NaAgRuF6 [P-31c] by DFT-r2SCAN → electron occupation of the 4d subshell per silver atom 9.9, centre of gravity of the occupied Ag 4d states with respect to the top of the valence band -1.65 eV, electron occupation of the 4d subshell per ruthenium atom 5.6, centre of gravity of the occupied Ru 4d states with respect to the top of the valence band -4.21 eV, electron occupation of the 2p subshell per fluorine atom 5.6, centre of gravity of the occupied F 2p states with respect to the top of the valence band -5.14 eV
Li2AgPuBr8 [P-1] by r2SCAN+U → electron occupation of the 4d subshell per silver atom 9.7, centre of gravity of the occupied Ag 4d states with respect to the top of the valence band -3.40 eV, electron occupation of the 6d subshell per plutonium atom 2.3, electron occupation of the 5f subshell per plutonium atom 4.9, centre of gravity of the occupied Pu 5f states with respect to the top of the valence band -2.59 eV, electron occupation of the 4p subshell per bromine atom 5.4
HfMnRh2 [P4/mmm] by DFT-r2SCAN → electron occupation of the 5d subshell per hafnium atom 2.9, hafnium 5d band centre (filled states only, Fermi level at zero) -3.40 eV, electron occupation of the 3d subshell per manganese atom 5.4, manganese 3d band centre (filled states only, Fermi level at zero) -3.21 eV, electron occupation of the 4d subshell per rhodium atom 8.4, rhodium 4d band centre (filled states only, Fermi level at zero) -3.05 eV
Pd3(AsO4)2 [P-1] by DFT-r2SCAN → electron occupation of the 4d subshell per palladium atom 8.5, centre of gravity of the occupied Pd 4d states with respect to the top of the valence band -1.80 eV, electron occupation of the 4s subshell per arsenic atom 0.6, centre of gravity of the occupied As 4s states with respect to the top of the valence band -10.21 eV, electron occupation of the 4p subshell per arsenic atom 1.2, centre of gravity of the occupied As 4p states with respect to the top of the valence band -6.32 eV